Computed values

Within r2SCAN, the silicon–hydrogen complex (Si$_{As}$–H$_{i}$) in cubic BAs (q = 0) (remark: such values missed their lab check, which had only other elements; one k-point can split like atoms by about 0.3 eV) is found to have an initial-state B 1s binding-energy shift from the perfect crystal (one atom 4.9 Å from the defect's centre) of 0.07 eV.